Calculated properties

formation of surface-bound methylcyclopentadienyl and SiH2 from adsorbed cyclo[C(CH3)(SiH2)CHCHCHCH] on the Si termination of PtSi(011) (lattice constants b < a < c)
functional: rev-vdW-DF2
remark: this method missed its lab check
transition-state energy relative to the adsorbed reactant: 1.06 eV